Simulation summary

1. Si₂H₇NS [Cc, monoclinic], +1.5% equibiaxial strain in (001): r²SCAN+rVV10 energy relative to the unstrained cell 0.665 meV/atom, mean in-plane stress, positive in tension 0.488 GPa
2. TaWFe₂Co₈ [P-4m2, tetragonal]: GGA-PBEsol density 11.54 g/cm³, mean distance to the nearest neighbour 2.403 Å, lattice constant a 4.585 Å, lattice constant c 12.98 Å, mean distance from the Ta site to its 16 nearest neighbours 2.731 Å
3. GaY₃N₄ [Imm2, orthorhombic]: HSE calculated band gap 1.48 eV
4. ZnSe [P6₃mc, hexagonal], P63mc configuration 1 prior to optimization: LDA (remark: doubtful: it includes the strain energy of another functional's geometry) energy of formation -0.64 eV/atom; vs expt.: ZnSe (F-43m): formation enthalpy -163 kJ/mol (298 K)
5. Ba₂SrTa₂O₈ [R-3m, rhombohedral], fixed Ba₂SrV₂O₈ cell: G0W0+BSE refractive index at 589 nm with excitons 1.998
6. Hf₃Pd₄Si₄ [Immm, orthorhombic]: r²SCAN shear modulus (Hill average) 93.03 GPa, Young's modulus (Hill average) 238.3 GPa, Poisson's ratio (Hill average) 0.281, longitudinal speed of sound in a polycrystal 5.466 km/s, transverse speed of sound in a polycrystal 3.017 km/s, elastic Debye temperature 398.4 K
7. PtI₂Br [C2/c, monoclinic], +2% biaxial strain parallel to (001), zero out-of-plane strain: HSE calculated smallest direct gap 1.106 eV
8. ScCuGa₂ [Cmcm, orthorhombic]: WC calculated band gap 0.00 eV
9. Y₆WO₁₂ [R-3, rhombohedral], at 12 GPa: GGA-PBEsol onset of strong absorption (10 per μm) 3.666 eV, reflectance at 589 nm 16.18 %, refractive index at 589 nm 2.346, extinction coefficient at 589 nm 0.000, refractive index at 193 nm 2.505, extinction coefficient at 193 nm 0.682
10. Ca2ScCu4Ge3 [P-4m2]: MACE-MPA-0 (machine-learned potential) energy of formation -0.39 eV/atom
11. BaFe4O7 [P63/m], +0.75% uniaxial strain along [1-100]: MACE-MPA-0 (machine-learned potential) (remark: not the ground state) energy relative to the unstrained cell 0.296 meV/atom, uniaxial stress, positive in tension 0.910 GPa
12. NbW2Al [I41/amd]: TM (remark: doubtful: it includes the strain energy of another functional's geometry) energy of formation 0.13 eV/atom
13. CaGe4O4 [I41/amd]: HSE calculated band gap 1.17 eV
14. Zr₃Co₄Si₄ [Immm, orthorhombic], -2.4% equibiaxial strain in (001): r²SCAN volume 13.5 Å³/atom
15. GeH₃Cl [Cmc2₁, orthorhombic], at 2 GPa: rVV10 calculated smallest direct gap 4.272 eV
16. TlNiAlF6 [P312], +3.6% biaxial strain in the (0001) plane: HSE lattice constant a 5.346 Å, lattice constant c 5.955 Å, density 4.551 g/cm³, mean distance to the nearest neighbour 1.974 Å, shortest distance from F to its first shell of neighbours 1.837 Å, longest distance from F to its first shell of neighbours 2.059 Å
17. Ga₄AlN₂As₃ [R3m, rhombohedral]: mBEEF density of states within about 0.2 eV of the Fermi level 0.060 states/eV per atom
18. MnCo2 [Fd-3m]: PBEsol+SOC calculated band gap 0.00 eV
19. LiTaO₃ [Pnma, orthorhombic], at 12 GPa: HSE longest distance from O to its first shell of neighbours 2.117 Å, change in volume -17.36 %
20. MgCd3Se3Te [Amm2]: GGA-PBEsol (remark: without LO-TO splitting) top optical phonon 256 cm-1
21. V₃NiS₆ [R-3, rhombohedral]: BEEF-vdW (remark: doubtful) net moment 0.30 μB/atom
22. NbMnAs [P-62m, hexagonal]: HSE (remark: not the ground state) calculated band gap 0.00 eV
23. MnFeZn₄ [Immm, orthorhombic], applied [100]–[001] shear of +1.12%: PET-OMat-S (machine-learned potential) energy relative to the unstrained cell 0.261 meV/atom, shear stress 0.536 GPa
24. Pb₂Se₃ [R-3c, rhombohedral], -1% equibiaxial strain in (0001): GFN1-xTB (tight binding) energy relative to the unstrained cell 1.006 meV/atom, mean in-plane stress, positive in tension -0.694 GPa